Simulation summary

With hybrid DFT (HSE06), we obtain for Fr6H2Br3Cl [Cm, no. 8] a mixing enthalpy with respect to P-3m1 Fr3HCl2 and P-3m1 Fr3HBr2 of 1.223 meV per atom.
With DFT-PBEsol, we obtain for ScYRb2Se3S [Pm, no. 6] an E_form of -1.72 eV atom⁻¹.
With DFT (r2SCAN), we obtain for ordered Ga0.625Al0.375P [R3m, no. 160] a min. optical phonon freq. at Γ (imag. as negative) of 43.87 1/cm, an average lattice thermal conductivity at 300 K of 51.44 W/m·K, a lattice thermal conductivity perpendicular to the c axis at 300 K of 61.36 W/m·K, a phonon thermal conductivity along the c-axis at 300 K of 31.59 W/m·K and an isotopically pure lattice thermal conductivity κ_pure at 300 K, averaged over x, y and z of 53.64 W/m·K.
With DFT (r2SCAN), we obtain for Ti8CN [Fm-3m, no. 225] a min. optical phonon freq. at Γ (imag. as negative) of 109.4 1/cm.